Compound; Symmetry; Theory; Magnetization M [Bohr magnetons per atom]
Gd2Ti2O7 (gadolinium titanate); C2/m; DFT (r2SCAN); 0.00
LaMnInS3; P2_1/m; r2SCAN+rVV10; 0.00
Eu2SnS4; Pbam; DFT (r2SCAN); 0.00
Sc8Te; P-62m; DFT (r2SCAN); 0.00
Sr2RhTiO6; C2/m; DFT (r2SCAN); 0.10
TiAuZn; P-62m; DFT (r2SCAN); 0.07
MgTi5In2; Amm2; DFT (r2SCAN); 0.82
Sr3EuN2Cl2; Cm; DFT (r2SCAN); 0.88